Calculated properties

Na2BaSiSe4 (I-42m), (100) slab, 11.1 Å thick / HSE06 / calculated band gap 3.10 eV
Ti2MnSe4S2 (C2/m) / rVV10 / magnetic moment 0.32 μB per atom
TaW3Se8 (P-6m2) / GFN1-xTB (tight binding) / density of states within about 0.4 eV of the Fermi level 0.322 states/eV per atom
CaRhAsF (P4/nmm), neutral missing As atom, supercell size: 32 atoms / HSE06 / density of states within about 0.4 eV of the Fermi level 0.219 states/eV per atom
Ag2SiS3 (Cmc21), (100) surface, 11.4 Å film / HSE06 / surface energy 0.11 J/m²
ErFe2Si2 (I4/mmm), (100) slab, 5.8 Å thick / PBEsol / mean distance to the nearest neighbour 2.357 Å / distance between the film's outermost nuclei 4.112 Å / shortest distance between two atoms 2.167 Å
La3Rh2AgIn3 (P-62m), (10-10) slab, 13.1 Å thick / r²SCAN / work function 2.66 eV
WCo2 (Fd-3m) / r²SCAN / magnetic moment 1.30 μB per atom
In2AlPSb2 (P3m1), neutral Sb vacancy (site 1 of 4), 48-atom cell / r²SCAN / mean outward shift of the defect site's first shell of neighbours -0.213 Å / largest shift of a host atom 0.405 Å
As2O3 (C2), Ge dopant on an As site, 1-in-12 replacement / r²SCAN+rVV10 (remark: doubtful: it includes the strain energy of another functional's geometry) / substitution energy 0.64 eV
Mn2Ga2Si, slab cut parallel to the (0001) plane, thickness t ≈ 10 Å (ordered-cell indices), Pb substitution at the outermost Ga sites / SOGGA / calculated band gap 0.00 eV
MnCo4Ga5 (P4/mmm) / PBEsol / volume 11.7 Å³ per atom
Hf2Zn (I4/mmm) / OFR2 / density of states within about 0.2 eV of the Fermi level 0.702 states/eV per atom / mean Fermi velocity 3.973 10⁵ m/s
Y2Ir3Zn (R-3m), Rh substituting for Ir, 1 in 12 / PET-OMat-S (machine-learned potential) / substitution energy -0.01 eV
Ta2W4CN5 (P3m1), Ti dopant on a W site (site 1 of 4), 25% Ti substitution / r²SCAN / lattice constant a 2.908 Å / lattice constant c 17.02 Å / mean distance from the doped site to its 6 nearest neighbours 2.231 Å / change in volume per atom -0.215 %
Ta3Se4 (P63/m) / SCAN+rVV10 (remark: doubtful: it includes the strain energy of another functional's geometry) / formation energy -0.74 eV per atom